Calculated properties

pyrochlore samarium dititanate, (1 1 1)-oriented surface | r²SCAN (remark: may be polar) | surface energy 1.4 J/m²